Task: estimate the r2SCAN+rVV10 result for a Zr atom (bonded to 4 Cl, and to N of the surface) of intact adsorbed ZrCl4 on amorphous Si3N4 with 4.3 F and 4.3 NH per nm² (coverage 0.86 per nm²) (remark: one small patch, and a learned potential made the glass; the surface is metastable, as it has a lower form).
Answer: minimum Zr–Cl bond length 2.34 Å, longest Zr–Cl bond length 2.37 Å, d(Zr–N_surf) 2.42 Å and height z (z = 0 at the top heavy atom of the adsorbate-free surface) 1.6 Å

Task: estimate the DFT (r2SCAN) result for a Hg atom occupying a Ge lattice site in tetragonal GeO2 (M_tot = 2 μ_B at q = 0, M_tot = 1 μ_B at q = -1) (remark: this method missed its lab check).
Answer: (1-/0) level relative to the valence band maximum 1.03 eV and (1-/0) level's depth below the conduction band minimum 1.48 eV

Task: estimate the r2SCAN+rVV10 result for the band of the Si-O stretch of OH bonded to Si (mixed with the motion of the slab's own bonds; bend of OH bonded to Si; one mode per cell) at the reacting site before the step O-Hf(C5H5)(NMe2)(OH)* + H2O → O-Hf(C5H5)(OH)2* + HNMe2 (earlier: HfCp(NMe2)3 binds at O-H and loses NMe2 as HNMe2, then H2O replaces the grafted group's NMe2 with OH, releasing HNMe2) on α-cristobalite SiO2(101) with 4.9 single silanols per nm² (1.6 nm² cell) (remark: such values missed their lab check in r2SCAN+rVV10).
Answer: wave number (harmonic) 945 1/cm and harmonic band position after H → D exchange 917 1/cm

Q: What does r2SCAN+rVV10 give for the reaction SiHCl2* → SiHCl* + Cl* (decomposition of an adsorbed fragment; the group's Cl moves to a surface Si atom that is three or more bonds from its site, and its Si atom bonds to a surface Si atom that is two bonds from its site) at the two atoms of one dimer (Si-SiHCl2 and Si-H) on Si(001) 2×1 surface without co-adsorbates (2.36 nm² surface cell) (remark: not checked against measurements; a state with two lone dangling bonds may have a lower, spin-polarized form; the reference surface relaxed to a lower form)?
A: The reaction energy, E(products) − E(reactants) is -0.60 eV.